Computed values

DFT (r2SCAN) predicts that RbMoAsO<sub>6</sub> [Ima2] has a calculated Kane energy of the transition across the least direct gap of 0.28 eV.
hybrid DFT (HSE06) gives TlScTe<sub>2</sub> [R-3m] a calculated least direct gap of 1.08 eV and a calculated band gap with spin-orbit coupling of 0.35 eV.